- lanthanum silver sulfide LaAg3S3 [No. 148]: r2SCAN density 5.78 g cm⁻³, energy relative to competing phases 37 meV per atom, E_coh 4.02 eV atom⁻¹
- calcium copper arsenide CaCuAs [No. 194]: r2SCAN density 4.99 g cm⁻³, energy relative to competing phases -92 meV per atom, E_coh 3.90 eV atom⁻¹
- PtTe2 [P-3m1]: vdW-DF3-opt2 density 9.98 g cm⁻³, energy relative to competing phases -74 meV per atom, electronic DOS g(EF) 0.46 per eV per atom [experiment: density = 10.16 g/cm³ (moncheite)]
- intermetallic HfPt8 [No. 139]: r2SCAN+rVV10 density 20.76 g cm⁻³, energy relative to competing phases -35 meV per atom, E_coh 6.75 eV atom⁻¹, electronic DOS g(EF) 0.92 per eV per atom
- barium indium germanide Ba2In7Ge [No. 99]: r2SCAN density 6.47 g cm⁻³, energy relative to competing phases 18 meV per atom, E_coh 2.95 eV atom⁻¹, electronic DOS g(EF) 0.26 per eV per atom
- HgCd2Te2Se [No. 119]: r2SCAN+rVV10 density 6.47 g cm⁻³, energy relative to competing phases 15 meV per atom, E_coh 2.30 eV atom⁻¹
- Cs2Hf(BO3)2 [No. 166]: r2SCAN density 5.32 g cm⁻³, energy relative to competing phases -9 meV per atom, E_coh 6.19 eV atom⁻¹
- YPdPt4Al2 [I4/mmm]: r2SCAN density 13.49 g cm⁻³, energy relative to competing phases -32 meV per atom, electronic DOS g(EF) 0.20 per eV per atom
- intermetallic Li3Zn [No. 225]: r2SCAN+rVV10 density 2.21 g cm⁻³, energy relative to competing phases 35 meV per atom, E_coh 1.70 eV atom⁻¹, electronic DOS g(EF) 0.43 per eV per atom
- sodium zinc oxide Na2Zn2O3 [No. 96]: r2SCAN density 4.21 g cm⁻³, energy relative to competing phases -16 meV per atom, E_coh 3.53 eV atom⁻¹
- copper magnesium indium sulfide CuMg2InS4 [No. 31]: r2SCAN+rVV10 density 3.39 g cm⁻³, energy relative to competing phases 44 meV per atom, E_coh 3.96 eV atom⁻¹
- samarium nickel silicide Sm3NiSi2 [No. 62]: PBEsol density 7.05 g cm⁻³, energy relative to competing phases -15 meV per atom, electronic DOS g(EF) 0.90 per eV per atom
- ZnIn2S4 [R3m]: r2SCAN+rVV10 density 4.42 g cm⁻³, energy relative to competing phases 78 meV per atom, E_coh 3.51 eV atom⁻¹ [experiment: ZnIn2S4 (layered hexagonal): density = 4.38 g/cm³]
- Rh7Ir2 [P-31m]: vdW-DF-cx density 14.88 g cm⁻³, energy relative to competing phases 2 meV per atom, electronic DOS g(EF) 1.11 per eV per atom
- intermetallic LaAgIn2 [No. 139]: r2SCAN density 7.75 g cm⁻³, energy relative to competing phases 38 meV per atom, E_coh 3.38 eV atom⁻¹, electronic DOS g(EF) 0.44 per eV per atom
- La4Sb2Te [No. 122]: revTPSS density 6.90 g cm⁻³, electronic DOS g(EF) 0.94 per eV per atom
- intermetallic CaTa2Al4 [No. 139]: r2SCAN density 6.48 g cm⁻³, energy relative to competing phases 69 meV per atom, E_coh 4.89 eV atom⁻¹, electronic DOS g(EF) 0.54 per eV per atom
- intermetallic Zr6AgIn [No. 200]: r2SCAN density 7.33 g cm⁻³, energy relative to competing phases 31 meV per atom, E_coh 5.08 eV atom⁻¹, electronic DOS g(EF) 0.94 per eV per atom
- anhydrite (calcium sulfate): r2SCAN density 2.97 g cm⁻³, energy relative to competing phases -255 meV per atom, E_coh 5.10 eV atom⁻¹ [experiment: density = 2.9 g/cm³ (anhydrite, specific gravity), cohesive energy = 2887.8 kJ/mol, or 4.9883 eV per atom (298 K, enthalpy of atomisation at 298.15 K)]
- sodium tantalum oxide Na3Ta12O31 [No. 6]: r2SCAN density 7.70 g cm⁻³, energy relative to competing phases 49 meV per atom, E_coh 7.04 eV atom⁻¹, electronic DOS g(EF) 0.01 per eV per atom
- Mn6Zn2CN [P4/mmm]: r2SCAN density 6.45 g cm⁻³, energy relative to competing phases -7 meV per atom, E_coh 3.72 eV atom⁻¹, electronic DOS g(EF) 0.36 per eV per atom
- lithium tin sulfide LiSn4S8 [No. 166]: r2SCAN+rVV10 density 4.21 g cm⁻³, energy relative to competing phases 27 meV per atom, E_coh 3.70 eV atom⁻¹, electronic DOS g(EF) 0.18 per eV per atom
- Rb3Mn2Br7 [I4/mmm]: r2SCAN density 3.89 g cm⁻³, energy relative to competing phases 8 meV per atom, E_coh 3.14 eV atom⁻¹
- CaPdAl3 [I4mm]: r2SCAN density 3.85 g cm⁻³, energy relative to competing phases 64 meV per atom, E_coh 3.98 eV atom⁻¹, electronic DOS g(EF) 0.39 per eV per atom
- dihafnium silicide (Hf2Si) [No. 140]: r2SCAN density 11.50 g cm⁻³, energy relative to competing phases -75 meV per atom, E_coh 6.59 eV atom⁻¹, electronic DOS g(EF) 0.38 per eV per atom [experiment: density = 11.7 g/cm³ (C16, X-ray density)]
- cubic perovskite NaMoO3: r2SCAN density 4.80 g cm⁻³, energy relative to competing phases 12 meV per atom, E_coh 5.23 eV atom⁻¹, electronic DOS g(EF) 0.21 per eV per atom
- NiAlTeO6 [No. 7]: r2SCAN+U density 5.78 g cm⁻³, energy relative to competing phases 55 meV per atom
- zinc-blende ZnSe [No. 216]: r2SCAN density 5.27 g cm⁻³, energy relative to competing phases -527 meV per atom, E_coh 2.85 eV atom⁻¹ [experiment: density = 5.266 g/cm³ (cubic, 300 K), cohesive energy = 2.58 eV per atom (heats of formation)]
- La2OS2 [No. 14]: r2SCAN density 5.22 g cm⁻³, energy relative to competing phases -2 meV per atom, E_coh 6.32 eV atom⁻¹
- intermetallic SmPdSn [No. 62]: r2SCAN density 9.09 g cm⁻³, energy relative to competing phases -89 meV per atom, electronic DOS g(EF) 0.54 per eV per atom
- HfNbB4 [Immm]: r2SCAN density 9.12 g cm⁻³, energy relative to competing phases -2 meV per atom, E_coh 7.17 eV atom⁻¹, electronic DOS g(EF) 0.24 per eV per atom
- rubidium barium fluoride Rb4BaF5 [No. 87]: r2SCAN density 2.98 g cm⁻³, energy relative to competing phases 104 meV per atom, E_coh 3.82 eV atom⁻¹, electronic DOS g(EF) 0.15 per eV per atom